AlSc₂N₃ (space group P3̄m1, trigonal) by PBE -> elastic modulus C33 463.9 GPa, elastic modulus C44 133.6 GPa, Poisson's ratio (Voigt–Reuss–Hill average) 0.222, longitudinal sound speed in the polycrystalline material 9.826 km/s, speed of sound (shear waves, polycrystal) 5.875 km/s, θ_D from the mean sound velocity 884.3 K
AlBAs₂ (space group P4̄m2, tetragonal) by PBE+D3(BJ) -> elastic modulus C33 186.9 GPa, elastic modulus C44 75.76 GPa, Poisson's ratio (Voigt–Reuss–Hill average) 0.216, empirical Vickers hardness estimate 9.655 GPa, longitudinal sound speed in the polycrystalline material 6.400 km/s, speed of sound (shear waves, polycrystal) 3.851 km/s